DFT results

| crystal | system | theory | remark | result |
|---|---|---|---|---|
| RhAl(110) (Al/Rh-terminated) with an acac adlayer | 1.77 nm² cell, acac: acetylacetonate | rev-vdW-DF2 | - | eΦ at an adsorbate coverage of 4.0 per nm² 3.18 eV; mean Bader charge per adsorbate at 4.0 per nm² -0.94 e; eΦ at an adsorbate coverage of 4.5 per nm² 3.55 eV; mean Bader charge per adsorbate at 4.5 per nm² -0.91 e |
| amorphous SiO2 surface with an OH density of 4.1 nm⁻² | bis(cyclopentadienyl)dimethylhafnium adsorbed on a full inhibitor layer of trimethoxy(propyl)silane (bound by Si(nPr)(OMe)3 + H* → SiC5H13O2* + CH4O; 2.8 per nm²), 1.45 nm² cell | transition-state theory on ωB97M-V//r2SCAN+rVV10 | not checked against measurements; one patch of a glass that a learned potential made; the slab has a lower form; with estimated vibrations | log10[k_des,mol (s⁻¹)] at 150 °C 10.8; log10[k_des,mol (s⁻¹)] at 250 °C 12.1; log10[k_des,mol (s⁻¹)] at 350 °C 13.0 |
| SiF2 on Si(111) terminated by one H atom per surface Si atom | coverage 0.87 per nm², intact | RPBE-D3//r2SCAN+rVV10 | not checked against measurements | adsorption energy E_ads (negative = exothermic) -0.23 eV |
| gaseous Mo(NtBu)(NH2) | name: amido(tert-butylimido)molybdenum | ωB97M-V//ωB97X-D3(BJ) | - | Mo 5s weight in the excess-electron MO of the relaxed anion 64 %; Mo 4d weight in the excess-electron MO of the relaxed anion 30 %; RMS radius of the excess-electron orbital in the relaxed anion 2.3 Å |
| amorphous Si3N4 with 4.3 NH2 and 4.3 NH per nm² | H2 adsorbed on a full inhibitor layer of benzenethiol (bound by PhSH + NH2* → C6H5S* + NH3; 3.4 per nm²), 1.16 nm² cell, gas at 10 Pa | transition-state theory on ωB97M-V//r2SCAN+rVV10 | r2SCAN+rVV10 missed its lab check on layers' densities and losses; one patch of a glass that a learned potential made; the slab has a lower form | log10 of the equilibrium fractional coverage by the intact molecule at 250 °C, ignoring reactions -7.5 |
| H-decorated O vacancy near the interface of amorphous HfO2 on amorphous InGa3Zn2O8 | 2.5 Å into the amorphous InGa3Zn2O8 from interface 1 | TASK | one site in one model; shallow levels aren't counted; the passivant doesn't stay bonded at the defect; includes a wider rearrangement of the stack | equilibrium charge state for E_F = E_VBM of a-InGa3Zn2O8 3 e; q(E_F = E_CBM), a-InGa3Zn2O8 1 e |
| amorphous In2O3 | O atom (bonded to 4 In; 3.46 Å from the defect) at interstitial H (charge +1; as a hydroxyl; nearest metals In at 2.6 Å, In at 2.6 Å, In at 2.7 Å, In at 3.1 Å and In at 3.3 Å) | r²SCAN | not checked against measurements; a learned potential made the glass; without the cell's charged background, about 0.2 eV higher per unit of positive charge; with the core hole its sign may differ | initial-state O 1s binding energy relative to the average for oxygen in the defect-free film -0.38 eV; change in the atom's initial-state O 1s binding energy on introducing the defect -0.26 eV |
| gas-phase dissociation HfCl3(NHtBu) → HfCl3 + NHtBu | - | B2GP-PLYP-D3(BJ)//ωB97X-D3(BJ) | not checked against measurements | dissociation energy at 0 K 4.66 eV |
| InAs (F-43m) with Be on 3.7% of the In sites (6.6×10²⁰ cm⁻³) | periodic array of neutral dopants, at the undoped r2SCAN+rVV10 lattice, no spin-orbit coupling | r²SCAN | not checked against measurements | rigid-band E_V − E_F of the undoped host at the same hole density 0.203 eV; Fermi-level density of states N(E_F) for the same number of holes in rigid host bands 5e+21 per eV per cm³ |
| melt-quenched amorphous InGaZnO4 (quench rate 3 K/ps) | In atom (bonded to 6 O; 3.88 Å from the defect) at an O vacancy holding two H (charge +2; as one H on metal and a hydroxyl; the missing O was bonded to 2 In and 1 Zn; nearest metals In at 2.1 Å, Zn at 2.1 Å, In at 2.2 Å, Ga at 2.9 Å and Zn at 3.4 Å) | r²SCAN | such values missed their lab check, which had only other elements; a learned potential made the glass | ¹¹⁵In nuclear quadrupole coupling constant (C_Q) 206 MHz; EFG asymmetry parameter η 0.40 |
| initially bare anatase TiO2(101), after adsorbing 2.6 HF per nm² | 1.16 nm² cell | r2SCAN+rVV10 | - | ΔE_vac vs. the unmodified surface (referenced to the potential deep in the slab) 0.07 eV |
| the reaction CH3C* → CH2C* + H* on Rh(211) | - | rev-vdW-DF2 | this method missed its lab check | E_a from the adsorbed reactant 0.68 eV |